DFT results

Calculations on P on O's site in monoclinic HfO2 (space group P21/c) (on the O site with 3 Hf neighbours at a mean 2.08 Å, net spin 1 μB at charge 0 and 0 μB at charge -1) with DD-r²SCAN (remark: one charge is never the lowest (negative U); such values missed their lab check) yield a classical (Franck-Condon) emission energy for radiative electron capture at charge 0 of 1.84 eV and an optical ionization energy (vertical) for electron detrapping from charge -1 of 3.78 eV.